1. NaBaZrNbO6 (space group F-43m): LDA average volume per atom 13.3 Å³/atom
2. TiZrN$_2$ (space group P4/mmm), +3% uniaxial strain along [001], other dimensions held: PBE density of states N(E) averaged over approximately E$_F$ ± 0.2 eV 0.454 states/eV per atom, mean Fermi speed 6.797 10⁵ m/s, E(ε) − E(0) 14.32 meV/atom, applied uniaxial stress (σ > 0 for tension) 13.45 GPa
3. ZnMgO$_2$ (space group C2/m), +2% uniaxial strain along [010]: PBEsol lowest optical-branch frequency at the BZ center (negative for an imaginary mode) 119.8 cm⁻¹, ε$_∞$ (isotropic average) 4.295, isotropically averaged refractive index n(λ → ∞) 2.072
4. Cu$_2$CdMgO$_4$ (space group Pm): r2SCAN mean bond length between the Cu site and its 4 nearest neighbours 1.965 angstrom